DFT results

1. rupture of the Si–N linkage of Si(NHSiH3)3-NH2, a molecular model of silicon nitride, by HF together with H3PO4 in aqueous medium, associative reaction path, 1 M etchant as a preformed complex, 3 added explicit waters: ωB97M-V/C-PCM//B3LYP-D4 (remark: this method missed its lab check) Gibbs free energy of the third intermediate (adduct) relative to the separated reactants at 25 °C -42.3 kJ/mol, free energy of the Si–O bond-breaking transition state TS4 relative to the isolated reactants at 25 °C 0.1 kJ/mol, ΔG_IM4 relative to the sum of the isolated reactants (adduct, T = 25 °C) -44.1 kJ/mol, ΔG (separated reactants → TS5, H transfer, T = 25 °C) -27.1 kJ/mol, ΔG(INT5, adduct) at 25 °C relative to separated reactants -28.2 kJ/mol, free-energy change at 25 °C on going from the separated reactants to the sixth transition state (cleavage of the Si-N bond) -15.9 kJ/mol